intermetallic La3RuZn (space group P-1, triclinic) / DFT (r2SCAN) / elastic stiffness C45 -0.2 GPa / elastic stiffness C46 0.9 GPa / elastic stiffness C56 -0.5 GPa
intermetallic La3NiIr2Zn3 (space group P-62m, hexagonal) / DFT (r2SCAN) / DOS at the Fermi level 0.60 per eV per atom
hafnium palladium phosphide HfPd7P2 (space group I4/mmm, tetragonal) / DFT (r2SCAN) / plasma energy 3.81 eV / square root of the mean-square Fermi velocity 4.89 ×10⁵ m/s / λ × ρ0 17.6 ×10⁻¹⁶ Ω m² / smallest principal plasma frequency 2.87 eV / max. plasma freq. 4.20 eV / resistivity–mean free path product along the best axis 14.1 ×10⁻¹⁶ Ω m²
Cs2CmNb2O7 (space group Cmcm, orthorhombic) / hybrid DFT (HSE06) / calculated lowest direct bandgap 0.72 eV